Computed values

AsB6N3P2 (#8) was studied in LDA, where its density of states within about 0.4 eV of the Fermi level equals 0.034 states/eV per atom. Within PBEsol, hafnium monosilicide (#62) (using the TiSi cell parameters) is found to have a density of states within about 0.4 eV of the Fermi level of 0.226 states/eV per atom. Within LDA, MoSe4Sn (#11) is found to have a density of states within about 0.4 eV of the Fermi level of 0.379 states/eV per atom. Within RPBE, Cu3Se2Te (P3m1) (+2% biaxial strain in the (0001) plane) is found to have a density of states within about 0.4 eV of the Fermi level of 0.363 states/eV per atom. Ge2Sb4Si (#11) was studied in PW91, where its density of states within about 0.4 eV of the Fermi level equals 0.342 states/eV per atom. Within PBE+D3(BJ), NbSe4Zr (#164) is found to have a density of states within about 0.4 eV of the Fermi level of 0.408 states/eV per atom. ordered PdSe0.5S1.5 (#7) (-0.8% biaxial strain parallel to (001)) was studied in rev-vdW-DF2, where its density of states within about 0.4 eV of the Fermi level equals 0.189 states/eV per atom, its energy relative to the unstrained cell equals 1.125 meV/atom and its mean in-plane stress, positive in tension equals -1.046 GPa. Within PBEsol, HfZrNbN3 (P21/m) is found to have a density of states within about 0.4 eV of the Fermi level of 0.339 states/eV per atom. Al3As8B5 (#8) (under biaxial strain of +2% in the (010) plane, other dimensions fixed) was studied in vdW-DF, where its density of states within about 0.4 eV of the Fermi level equals 0.093 states/eV per atom. Within revPBE, Al10Ni3Rh2 (#123) is found to have a density of states within about 0.4 eV of the Fermi level of 0.415 states/eV per atom. Si3Ti3V2 (#193) (under biaxial strain of -3% in the (10-10) plane, other dimensions fixed) was studied in PBEsol, where its density of states within about 0.4 eV of the Fermi level equals 0.628 states/eV per atom, its energy relative to the unstrained cell equals 34.35 meV/atom and its mean in-plane stress, positive in tension equals -14.01 GPa. Within PBE, Al4C4Hf (#164) (using the Al4TiC4 cell parameters) is found to have a density of states within about 0.4 eV of the Fermi level of 0.112 states/eV per atom. RuO2 (Pa-3) was studied in r2SCAN, where its density of states within about 0.4 eV of the Fermi level equals 0.468 states/eV per atom, its shear modulus (Hill average) equals 165.3 GPa, its Young's modulus (Hill average) equals 421.6 GPa, its elastic constant C11 equals 509.3 GPa, its elastic constant C12 equals 213.6 GPa and its elastic constant C44 equals 178.1 GPa. Measurements on RuO2 (Pa-3) find a C44 of 144 GPa (cubic Pa-3, Brillouin scattering). Within PBEsol, HfMoTi2O8 (C222) (remark: doubtful: the average over energy may be far from the value at the Fermi level itself, and can even change the other way) is found to have a density of states within about 0.4 eV of the Fermi level of 0.383 states/eV per atom and a spin polarisation near the Fermi level of 67.21 %. Within RPBE, FePt3 (#123) (at p = 3 GPa) is found to have a density of states within about 0.4 eV of the Fermi level of 0.866 states/eV per atom and a largest spin moment on one atom of 3.349 μB. Experiment gives FePt3 (phase not stated) at ambient pressure an ordered moment of 3.3 μB (for Fe). Within PBEsol, Cu2SnS3 (Cm) (+2% uniaxial strain along [100]) is found to have a density of states within about 0.4 eV of the Fermi level of 0.352 states/eV per atom, an energy relative to the unstrained cell of 1.313 meV/atom and a uniaxial stress, positive in tension of 1.075 GPa.